Calculated properties

PdPtTi2 (Pm) / MACE-MPA-0 (machine-learned potential) (remark: doubtful) / bulk modulus: 168 GPa
K2ScH5 (P4/mmm) / HSE / bulk modulus: 15 GPa
CoPt4Cu3 (I4/mmm) / PET-OMat-S (machine-learned potential) / bulk modulus: 186 GPa
Sr2Ni3 (P-3m1) / HSE / bulk modulus: 37 GPa